Co3RuNi4Si4 (cobalt ruthenium nickel silicide) (space group Cc, No. 9) / r2SCAN meta-GGA / ΔE vs. Pm order: 36.10 meV atom⁻¹
SrBaH2Br4 (space group P1, No. 1), P1 order with 50% unlike pairs / PBE0 (remark: doubtful: it includes the strain energy of another functional's geometry) / ΔE vs. Pm order: 4.633 meV atom⁻¹
Cr3NiP4 (chromium nickel phosphide) (space group P-1, No. 2) / r2SCAN meta-GGA (remark: not the ground state; doubtful: it includes the strain energy of another functional's geometry) / ΔE vs. Pm order: 15.70 meV atom⁻¹
Hg4Se3S (space group Cm, No. 8) / r²SCAN+D4 (remark: doubtful: it includes the strain energy of another functional's geometry) / ΔE vs. Pm order: 0.276 meV atom⁻¹
Zn2SSe (space group Cm, No. 8) / PBEsol+D3(BJ) (remark: doubtful: it includes the strain energy of another functional's geometry) / ΔE vs. Pm order: 2.045 meV atom⁻¹
Pt2S3Te (space group C2/m, No. 12) / HSE06+D3(BJ) (remark: doubtful: it includes the strain energy of another functional's geometry) / ΔE vs. Pm order: 14.84 meV atom⁻¹
PdPtNi2Si4 (palladium platinum nickel silicide) (space group P1, No. 1), P1 order with 67% unlike pairs / BEEF-vdW (remark: doubtful: it includes the strain energy of another functional's geometry) / ΔE vs. Pm order: -1.962 meV atom⁻¹
Mo2SSe3 (space group P-1) / rev-vdW-DF2 / ΔE vs. Pm order: 0.817 meV atom⁻¹
Ag2K2Rb2AsP (space group P1, No. 1), P1 order with 50% unlike pairs / MACE-MPA-0 (machine-learned potential) / ΔE vs. Pm order: -0.087 meV atom⁻¹
Au2InSb (space group P21/m), P21/m order with 40% unlike pairs / PET-OMat-S (machine-learned potential) / ΔE vs. Pm order: 2.877 meV atom⁻¹
K2MgZrSe3S (space group C2/m), C2/m order with 44% unlike pairs / HSE06 hybrid DFT / ΔE vs. Pm order: 8.188 meV atom⁻¹
MgZnO2 (magnesium zinc oxide) (space group Pmn21, No. 31) / r2SCAN meta-GGA / ΔE vs. Pm order: 0.409 meV atom⁻¹
SnGaInZnN4 (space group Amm2, No. 38), Cm order with 50% unlike pairs / AM05 (remark: doubtful: it includes the strain energy of another functional's geometry) / ΔE vs. Pm order: 18.36 meV atom⁻¹
NiRhSi3Ge (space group P2/m, No. 10) / r2SCAN meta-GGA / ΔE vs. Pm order: 13.42 meV atom⁻¹
Na2Sb2SeS3 (space group C2/m, No. 12) / DFT-LDA (remark: doubtful: it includes the strain energy of another functional's geometry) / ΔE vs. Pm order: -12.14 meV atom⁻¹
MoW3Te8 (space group Cc) / HSE12s (remark: doubtful: it includes the strain energy of another functional's geometry) / ΔE vs. Pm order: 0.090 meV atom⁻¹
CaSrBa2Se3S (space group C2/m, No. 12), C2/m order with 42% unlike pairs / DFT (PBEsol) / ΔE vs. Pm order: -0.047 meV atom⁻¹
TlLa2NaSe3S (space group C2/m, No. 12), C2/m order with 42% unlike pairs / PET-MAD-S 1.6 (machine-learned potential) / ΔE vs. Pm order: 5.920 meV atom⁻¹
HfWO5 (hafnium tungsten oxide) (space group C2/m, No. 12), Cm order with 71% unlike pairs / SevenNet-0 (machine-learned potential) / ΔE vs. Pm order: -54.25 meV atom⁻¹
BiInSb2S3Te3 (space group Cm, No. 8), Cm order with 100% unlike pairs / HSE06+D3(BJ) (remark: doubtful: it includes the strain energy of another functional's geometry) / ΔE vs. Pm order: -0.291 meV atom⁻¹
ZrMgNa2SeS3 (space group C2/m, No. 12), C2/m order with 50% unlike pairs / HSE12s (remark: doubtful: it includes the strain energy of another functional's geometry) / ΔE vs. Pm order: -6.889 meV atom⁻¹
PdPt3Si4 (palladium platinum silicide) (space group Cm, No. 8) / HSE06 hybrid DFT (remark: doubtful: it includes the strain energy of another functional's geometry) / ΔE vs. Pm order: 0.944 meV atom⁻¹
In4TeS3 (space group C2/m, No. 12), Cm order with 0% unlike pairs / DFT (PBEsol) / ΔE vs. Pm order: 4.100 meV atom⁻¹
Zr2PtNiSi4 (space group Cmc21), Cmc21 order with 100% unlike pairs / revTPSS (remark: doubtful: it includes the strain energy of another functional's geometry) / ΔE vs. Pm order: -6.338 meV atom⁻¹